Calculated properties

L12 Ag3Au (space group Pm-3m) was studied in PET-OMAD-S (machine-learned potential), where its shear modulus (Hill average) equals 41.59 GPa, its Young's modulus (Hill average) equals 112.1 GPa, its elastic constant C11 equals 161.5 GPa, its elastic constant C12 equals 103.4 GPa, its elastic constant C44 equals 52.93 GPa and its Poisson's ratio (Hill average) equals 0.348. ZrTi5N6 (space group C2/m) was studied in GFN1-xTB (tight binding), where its shear modulus (Hill average) equals 116.2 GPa, its Young's modulus (Hill average) equals 298.9 GPa, its Poisson's ratio (Hill average) equals 0.286, its longitudinal speed of sound in a polycrystal equals 7.912 km/s, its transverse speed of sound in a polycrystal equals 4.330 km/s and its elastic Debye temperature equals 684.6 K. PbPtBr6 (space group R-3m) was studied in SevenNet-l3i5 (machine-learned potential) (remark: doubtful: it relaxed to a cell whose proportions differ from the given one's by over 8%), where its shear modulus (Hill average) equals 5.75 GPa, its Young's modulus (Hill average) equals 15.32 GPa, its elastic constant C11 equals 17.61 GPa, its elastic constant C12 equals 8.96 GPa, its elastic constant C13 equals 12.39 GPa and its elastic constant C33 equals 50.08 GPa. GeSi2 (space group I-4m2) was studied in PBE, where its shear modulus (Hill average) equals 58.74 GPa, its Young's modulus (Hill average) equals 141.2 GPa, its elastic constant C11 equals 164.7 GPa, its elastic constant C12 equals 23.41 GPa and its elastic constant C13 equals 48.84 GPa. WMoTe4 (space group Pmmn) was studied in rVV10, where its shear modulus (Hill average) equals 27.66 GPa, its Young's modulus (Hill average) equals 67.55 GPa and its Poisson's ratio (Hill average) equals 0.221. Within PET-MAD-S 1.6 (machine-learned potential), PbGe2S3 (space group P-3m1) is found to have a shear modulus (Hill average) of 36.31 GPa, a Young's modulus (Hill average) of 90.86 GPa, an elastic constant C11 of 104.9 GPa, an elastic constant C12 of 29.77 GPa, an elastic constant C13 of 45.88 GPa and an elastic constant C33 of 95.29 GPa. Within PBE, TlGaPAs (space group Pmm2) (remark: doubtful) is found to have a shear modulus (Hill average) of 30.43 GPa, a Young's modulus (Hill average) of 77.00 GPa, a Poisson's ratio (Hill average) of 0.265, a longitudinal speed of sound in a polycrystal of 3.966 km/s, a transverse speed of sound in a polycrystal of 2.243 km/s and an elastic Debye temperature of 250.4 K. Within SevenNet-l3i5 (machine-learned potential), VWO5 (space group Pmn2_1) is found to have a shear modulus (Hill average) of 47.59 GPa, a Young's modulus (Hill average) of 127.5 GPa, a Poisson's ratio (Hill average) of 0.340, a longitudinal speed of sound in a polycrystal of 5.937 km/s, a transverse speed of sound in a polycrystal of 2.924 km/s and an elastic Debye temperature of 411.4 K. Within PET-MAD-S 1.6 (machine-learned potential), BaSrCdAs2 (space group P3m1) is found to have a shear modulus (Hill average) of 20.31 GPa, a Young's modulus (Hill average) of 52.27 GPa, an elastic constant C11 of 71.85 GPa, an elastic constant C12 of 33.63 GPa, an elastic constant C13 of 25.88 GPa and an elastic constant C33 of 57.59 GPa. GaBP2 (space group P-4m2) was studied in PET-OMAD-S (machine-learned potential), where its shear modulus (Hill average) equals 70.41 GPa, its Young's modulus (Hill average) equals 175.3 GPa, its elastic constant C11 equals 216.3 GPa, its elastic constant C12 equals 47.15 GPa, its elastic constant C13 equals 74.98 GPa and its elastic constant C33 equals 205.8 GPa. GeTi2SnO6 (space group Fm-3m) was studied in SevenNet-l3i5 (machine-learned potential), where its shear modulus (Hill average) equals 87.44 GPa, its Young's modulus (Hill average) equals 228.1 GPa, its elastic constant C11 equals 340.1 GPa, its elastic constant C12 equals 121.7 GPa and its elastic constant C44 equals 75.35 GPa. Within PBE, cubic SrSnO3 (space group Pm-3m) is found to have a shear modulus (Hill average) of 89.27 GPa, a Young's modulus (Hill average) of 222.0 GPa, an elastic constant C11 of 279.1 GPa, an elastic constant C12 of 76.66 GPa and an elastic constant C44 of 82.07 GPa. Within PET-OMat-S (machine-learned potential), InGaAlN3 (space group Imm2) is found to have a shear modulus (Hill average) of 88.43 GPa, a Young's modulus (Hill average) of 223.1 GPa, a Poisson's ratio (Hill average) of 0.262, a Vickers hardness (empirical estimate) of 13.35 GPa, a longitudinal speed of sound in a polycrystal of 7.031 km/s and a transverse speed of sound in a polycrystal of 3.995 km/s. Within MACE-MPA-0 (machine-learned potential), YInAlN3 (space group P2_1) is found to have a shear modulus (Hill average) of 50.69 GPa and a Young's modulus (Hill average) of 134.1 GPa. In2PAs (space group P-4m2) was studied in MACE-MPA-0 (machine-learned potential), where its shear modulus (Hill average) equals 24.39 GPa, its Young's modulus (Hill average) equals 64.56 GPa, its energy relative to the P3m1 structure equals -0.40 meV/atom, its Poisson's ratio (Hill average) equals 0.323, its Vickers hardness (empirical estimate) equals 3.683 GPa and its longitudinal speed of sound in a polycrystal equals 4.341 km/s. InAlSb2 (space group P-4m2) (at the lattice parameters of GaAlSb2) was studied in PBE, where its shear modulus (Hill average) equals 24.05 GPa, its Young's modulus (Hill average) equals 64.29 GPa, its elastic constant C11 equals 104.0 GPa, its elastic constant C12 equals 38.87 GPa and its elastic constant C13 equals 54.93 GPa. titanium (space group Fm-3m) was studied in GFN1-xTB (tight binding), where its shear modulus (Hill average) equals 61.65 GPa, its Young's modulus (Hill average) equals 163.1 GPa, its elastic constant C11 equals 222.6 GPa, its elastic constant C12 equals 118.5 GPa, its elastic constant C44 equals 69.02 GPa and its Poisson's ratio (Hill average) equals 0.323. Experiment gives Ti (P63/mmc) a Young's modulus of 110 GPa (approximate) and a Poisson's ratio of 0.34 (>99% purity). Experiment gives Ti (phase not stated) a shear modulus of 44 GPa (298 K, from measured Young's modulus and Poisson's ratio, impulse excitation). Bi5SbSe4Te5 (space group Cm) was studied in SevenNet-l3i5+D3(BJ) (machine-learned potential), where its shear modulus (Hill average) equals 15.47 GPa and its Young's modulus (Hill average) equals 40.33 GPa. Within PET-OMAD-S+D3(BJ) (machine-learned potential), SnSi5C6 (space group P3m1) is found to have a shear modulus (Hill average) of 147.6 GPa, a Young's modulus (Hill average) of 356.2 GPa, an elastic constant C11 of 417.8 GPa, an elastic constant C12 of 113.1 GPa, an elastic constant C13 of 66.54 GPa and an elastic constant C33 of 494.2 GPa. Within Stillinger-Weber (force field), HgZnS2 (space group P3m1) is found to have a shear modulus (Hill average) of 28.12 GPa, a Young's modulus (Hill average) of 76.13 GPa, an elastic constant C11 of 130.4 GPa, an elastic constant C12 of 67.40 GPa, an elastic constant C13 of 63.99 GPa and an elastic constant C33 of 130.2 GPa. Cd2ZnSe3 (space group P3m1) was studied in Stillinger-Weber (force field), where its shear modulus (Hill average) equals 30.11 GPa, its Young's modulus (Hill average) equals 77.00 GPa, its elastic constant C11 equals 107.9 GPa, its elastic constant C12 equals 39.78 GPa, its elastic constant C13 equals 32.84 GPa and its elastic constant C33 equals 96.37 GPa. Within MACE-MPA-0 (machine-learned potential), Na3LiAl4O8 (space group C2) is found to have a shear modulus (Hill average) of 42.63 GPa, a Young's modulus (Hill average) of 108.2 GPa, a Poisson's ratio (Hill average) of 0.270, a longitudinal speed of sound in a polycrystal of 7.246 km/s, a transverse speed of sound in a polycrystal of 4.069 km/s and an elastic Debye temperature of 579.8 K. Cs2PbF6 (space group Fm-3m) was studied in PET-MAD-S 1.6 (machine-learned potential), where its shear modulus (Hill average) equals 13.25 GPa, its Young's modulus (Hill average) equals 30.84 GPa, its elastic constant C11 equals 31.57 GPa, its elastic constant C12 equals 7.13 GPa, its elastic constant C44 equals 13.99 GPa and its Poisson's ratio (Hill average) equals 0.164. PbSi2N4 (space group P2_1/m) was studied in PBEsol, where its shear modulus (Hill average) equals 47.49 GPa, its Young's modulus (Hill average) equals 130.3 GPa, its Poisson's ratio (Hill average) equals 0.372, its longitudinal speed of sound in a polycrystal equals 6.313 km/s and its transverse speed of sound in a polycrystal equals 2.850 km/s.